Computed values

crystal  symmetry  system  method  remark  result
AuSnSb  P2$_1$3  -  PET-OMat-S (machine-learned potential)  -  lowest Γ-point phonon frequency excluding acoustic modes (imaginary reported as negative) 36.76 cm⁻¹
LaHf2CoIr  Cmcm  -  MACE-MPA-0 (machine-learned potential)  -  lowest Γ-point phonon frequency excluding acoustic modes (imaginary reported as negative) 24.08 cm⁻¹
ZnHfN2  I-42d  +2.4% biaxial strain in the (001) plane, other dimensions held  r²SCAN  -  lowest Γ-point phonon frequency excluding acoustic modes (imaginary reported as negative) 138.6 cm⁻¹; average electronic part of the relative permittivity 6.216; long-wavelength refractive index n$_∞$ averaged over polarisation directions 2.493; double refraction (n$_e$ − n$_o$) 0.037
Cu$_2$SiS$_3$  Cmc2$_1$  -3% biaxial strain in the (001) plane  vdW-DF  -  lowest Γ-point phonon frequency excluding acoustic modes (imaginary reported as negative) 54.00 cm⁻¹
K$_2$S$_2$O$_5$  P2$_1$/m  -0.75% biaxial strain in the (001) plane  r²SCAN  -  lowest Γ-point phonon frequency excluding acoustic modes (imaginary reported as negative) 56.88 cm⁻¹
RuPt  P4/mmm  +6.75% shear strain between [100] and [001]  HSE06  -  lowest Γ-point phonon frequency excluding acoustic modes (imaginary reported as negative) 130.2 cm⁻¹
K$_2$GaYO$_4$  P2/m  -  GGA-PBEsol  doubtful: two programs disagree under PBEsol  lowest Γ-point phonon frequency excluding acoustic modes (imaginary reported as negative) 54.04 cm⁻¹
Zr$_4$MoAl$_3$  I4/mmm  -  PET-OMat-S (machine-learned potential)  -  lowest Γ-point phonon frequency excluding acoustic modes (imaginary reported as negative) 125.6 cm⁻¹
TaW$_5$  Cmmm  -  PET-OMat-S (machine-learned potential)  -  lowest Γ-point phonon frequency excluding acoustic modes (imaginary reported as negative) 141.8 cm⁻¹
SrCdIn  C2/m  -  PET-OMat-S (machine-learned potential)  -  lowest Γ-point phonon frequency excluding acoustic modes (imaginary reported as negative) 49.76 cm⁻¹
ordered SrSe$_{0.5}$Te$_{0.5}$  R3m  -  r²SCAN  -  lowest Γ-point phonon frequency excluding acoustic modes (imaginary reported as negative) 23.68 cm⁻¹; average lattice thermal conductivity at 300 K 2.283 W/(m K); κ$_{lat}$ ⊥ c at 300 K 2.602 W/(m K); κ$_L$ along the c axis at 300 K 1.643 W/(m K); mean phonon thermal conductivity κ$_{ph}$ at 300 K, excluding phonon-isotope scattering 2.299 W/(m K)
PtGeSi  P4/nmm  -  GGA-PBEsol  -  lowest Γ-point phonon frequency excluding acoustic modes (imaginary reported as negative) 84.15 cm⁻¹; 300 K lattice-scattering resistivity in the basal plane 21.01 micro-ohm cm; phonon-limited resistivity along the c axis at 300 K 19.65 micro-ohm cm; electron-phonon mass enhancement parameter λ 0.586; electron MFP at 300 K 6.950 nm
Cu4Sn2Se3STe2  P1  -  MACE-MPA-0+D3(BJ) (machine-learned potential)  -  lowest Γ-point phonon frequency excluding acoustic modes (imaginary reported as negative) 39.77 cm⁻¹
ordered Mg$_{0.8}$Hg$_{0.2}$S$_{0.4}$Se$_{0.6}$  R3m  -  GGA-PBEsol  -  lowest Γ-point phonon frequency excluding acoustic modes (imaginary reported as negative) 22.12 cm⁻¹
In$_2$TiF$_6$  C2/m  +3% shear strain between [001] and [010]  r²SCAN  doubtful: it relaxed to a cell whose proportions differ from the given one's by over 8%  lowest Γ-point phonon frequency excluding acoustic modes (imaginary reported as negative) 25.16 cm⁻¹; average electronic part of the relative permittivity 3.612; long-wavelength refractive index n$_∞$ averaged over polarisation directions 1.901
IrRu$_3$  P6$_3$/mmc  -  SevenNet-l3i5 (machine-learned potential)  -  lowest Γ-point phonon frequency excluding acoustic modes (imaginary reported as negative) 79.89 cm⁻¹